NaGaO2 (Pna21), (010) surface, 3.6 Å film; DFT (r2SCAN); specific surface energy: 1.22 J/m²
(010)-oriented In2Ag2GeO6 surface (C2/m, monoclinic), film thickness 9.5 Å; HISS (remark: doubtful: it includes the strain energy of another functional's geometry); specific surface energy: 1.10 J/m²
(010)-oriented AuCa2Ge2 surface (C2/m, monoclinic), film thickness 4.4 Å; DFT (r2SCAN); specific surface energy: 1.00 J/m²
(10-10)-oriented NiScMg surface (P-62m, hexagonal), film thickness 12.1 Å; hybrid DFT (HSE06) (remark: doubtful: it includes the strain energy of another functional's geometry); specific surface energy: 1.20 J/m²
(10-10)-oriented GaScMg surface (P63/mmc, hexagonal), film thickness 12.3 Å; MACE-MPA-0 (machine-learned potential); specific surface energy: 1.38 J/m²
(001)-oriented AgMgBa surface (Pnma, orthorhombic), film thickness 17.9 Å; HSE12s (remark: doubtful: it includes the strain energy of another functional's geometry); specific surface energy: 0.51 J/m²
HfPd5In4 (P4/mmm), (110) surface, 7.0 Å film; HISS (remark: doubtful: it includes the strain energy of another functional's geometry); specific surface energy: 1.10 J/m²
(100)-oriented NiIr3 surface (I4/mmm, tetragonal), film thickness 3.7 Å; DFT (LDA) (remark: doubtful: it includes the strain energy of another functional's geometry); specific surface energy: 3.58 J/m²
GeSiO4 (P-421m), (001) surface, 16.8 Å film; DFT (r2SCAN); specific surface energy: 2.78 J/m²
rutile VO2 (P42/mnm), (101) surface, 11.9 Å film; HSE03 (remark: doubtful: it includes the strain energy of another functional's geometry); specific surface energy: 0.86 J/m²
(110)-oriented MnMoAs surface (F-43m, cubic), film thickness 9.9 Å; r²SCAN+rVV10 (remark: doubtful: it includes the strain energy of another functional's geometry); specific surface energy: 2.21 J/m²
(101)-oriented PbBaCl4 surface (P4/mmm, tetragonal), film thickness 8.2 Å; optB88-vdW; specific surface energy: 0.33 J/m²
K2GeF6 (Fm-3m), (110) surface, 11.6 Å film; r²SCAN+rVV10; specific surface energy: 0.29 J/m²
(101)-oriented Ir3Hf2Mg surface (P4/mmm, tetragonal), film thickness 15.0 Å; r²SCAN+SOC (remark: doubtful: it includes the strain energy of another functional's geometry); specific surface energy: 2.42 J/m²
Hf4IrAu (P4/mmm), (110) surface, 9.1 Å film; DFT-PBEsol; specific surface energy: 1.99 J/m²
Ta5Mo2 (C2/m), (001) surface, 14.3 Å film; optB88-vdW (remark: doubtful: it includes the strain energy of another functional's geometry); specific surface energy: 3.08 J/m²
AlBN2 (Pc), (010) surface, 16.9 Å film; HISS (remark: doubtful: it includes the strain energy of another functional's geometry); specific surface energy: 2.47 J/m²
Mg4AgGa5 (P4/mmm), (110) surface, 8.4 Å film; DFT-PBEsol; specific surface energy: 0.79 J/m²
(10-10)-oriented Ni3Nb2Si Laves phase surface, film thickness 4.2 Å; DFT-PBEsol; specific surface energy: 2.70 J/m²
(100)-oriented PtIrTiMg surface (I-4m2, tetragonal), film thickness 4.1 Å; hybrid DFT (HSE06) (remark: doubtful: it includes the strain energy of another functional's geometry); specific surface energy: 1.88 J/m²
Fe2AlSi (P4/mmm), (110) surface, 3.9 Å film; HISS (remark: doubtful: it includes the strain energy of another functional's geometry); specific surface energy: 0.59 J/m²
(110)-oriented MoW8 surface (I4/mmm, tetragonal), film thickness 13.4 Å; hybrid DFT (HSE06) (remark: doubtful: it includes the strain energy of another functional's geometry); specific surface energy: 3.78 J/m²
(010)-oriented CdMg5S6 surface (C2/m, monoclinic), film thickness 5.5 Å; hybrid DFT (HSE06); specific surface energy: 1.10 J/m²
CsKCd2P2 (P-3m1), (11-20) surface, 4.4 Å film; PET-MAD-S 1.6 (machine-learned potential); specific surface energy: 0.40 J/m²